{"compound": "bare Mo(110)", "system": "ordered monolayer of the amine C6H7N (R-NH2 → RNH2*, R = phenyl)", "method": "optB88-vdW on rev-vdW-DF2 geometries", "remark": "not checked against measurements; a small difference, which magnifies errors", "reaction energy per added molecule (on going from 3.58 to 4.09 per nm², negative if favourable) [eV]": 0.1, "reaction energy per added molecule (on going from 4.09 to 4.77 per nm², negative if favourable) [eV]": -1.1}
{"compound": "2×1-reconstructed Si(001), otherwise H-terminated", "system": "reaction Br* + H* → HBr(g) (recombinative desorption) at neighbouring atoms of two dimers in one row (Ge-Br and Ge-H), 2.36 nm² cell", "method": "HSE06-D3(BJ)//r²SCAN+rVV10", "remark": "not checked against measurements", "reaction energy (to the separated products) [eV]": 2.65}
{"compound": "the gas-phase dissociation SbH2(NMe2) → SbH(NMe2) + H", "method": "r²SCAN-D4//ωB97X-D3(BJ)", "remark": "not checked against measurements", "bond dissociation energy at 0 K [eV]": 2.54}
{"compound": "gas-phase dissociative electron attachment e⁻ + Al(iBu)Cl2 → Al(iBu)Cl + Cl⁻", "method": "r²SCAN-D4//ωB97X-D3(BJ)", "remark": "not checked against measurements", "thermochemical threshold energy at 0 K [eV]": 1.44}
{"compound": "an isolated pair of neutral Xe and Ba atoms", "system": "lowest electronic state found, spin-unrestricted", "method": "scalar-relativistic r²SCAN", "net number of unpaired spins (1.5 Å apart)": 4, "net number of unpaired spins (1.6 Å apart)": 4, "net number of unpaired spins (1.8 Å apart)": 0.00, "net number of unpaired spins (2 Å apart)": 0.00, "net number of unpaired spins (2.2 Å apart)": 0.00, "net number of unpaired spins (2.4 Å apart)": 0.00}
{"compound": "second transition state in the aqueous cleavage of the Ge-Ge bond of Ge(GeH3)(OH)2-GeH3 (a cluster model of germanium) by HF with H3O⁺", "system": "3 further explicit waters, etchant at 1 mol/L, its parts already together, associative path; at this point: Ge-Ge breaks and 2 H transfers", "method": "B3LYP-D4/C-PCM", "Ge-Ge distance (bond to the leaving group) [Å]": 3.566, "magnitude of the imaginary frequency [cm-1]": 50}
{"compound": "scission of surface-bound CH2C(C)NC into surface-bound CH2CC and CN on the Co/Si termination of CoSi(100)", "method": "rev-vdW-DF2", "N-C distance in the transition state (breaking bond) [Å]": 2.27, "magnitude of the transition state's imaginary frequency (rigid slab) [cm-1]": 230, "net Bader charge on the adsorbate in the transition state [e]": -1.93, "zero-point correction to the forward barrier [eV]": -0.10}
{"compound": "elementary step Rh(CH3)Cl2* + H* → RhCl2* + CH4* on Rh(111)", "method": "RPBE//rev-vdW-DF2", "activation barrier from the separately adsorbed reactants [eV]": 0.36}
{"compound": "InGaZnO4 quenched into the amorphous state at 270 K ps⁻¹", "system": "Ga atom (bonded to 4 O; 3.32 Å from the defect) at an O vacancy holding one H (charge +1; as H on metal; the missing O was bonded to 2 In, 1 Ga and 1 Zn; nearest metals Ga at 1.8 Å, Zn at 2.2 Å, In at 2.6 Å, In at 2.8 Å and Ga at 3.3 Å)", "method": "r²SCAN", "remark": "such values missed their lab check; a learned potential made the glass", "quadrupole coupling C_Q of ⁷¹Ga [MHz]": 13.6, "field-gradient asymmetry η": 0.35}
{"compound": "amorphous SiO2 film surface with an areal OH density of 4.1/nm²", "system": "RuO4 adsorbed on a full inhibitor layer of 2,2,6,6-tetramethyl-3,5-heptanedione (enol) (bound by Hthd + OH* → C11H19O2* + H2O; 1.4 per nm²), 1.45 nm² cell", "method": "rev-vdW-DF2//r²SCAN+rVV10", "remark": "not checked against measurements; one patch of a glass that a learned potential made; the reference layer relaxed to a lower form; the slab has a lower form", "molecular adsorption energy (negative if bound) [eV]": -0.34}
{"compound": "PtAl", "space_group": "P213", "system": "off-center C on Al's site", "method": "r²SCAN", "remark": "not checked against measurements", "formation energy relative to that of C's most stable site (extreme Pt-rich limit, where a native defect costs no energy) [eV]": 0.00, "formation energy relative to that of C's most stable site (extreme Al-rich limit, where a native defect costs no energy) [eV]": 2.02, "formation energy relative to that of C's most stable site (chemical potentials midway between their two extremes) [eV]": 0.65}
{"compound": "cubic (B1) Al0.67Sc0.33N with 12.5% Mg on the cation sublattice and 4.17% compensating vacancies on the N sublattice", "system": "stress-free, one quasi-random Al26Sc16Mg6N46 cell", "method": "r²SCAN+rVV10", "volume per cation site [Å³]": 19.37}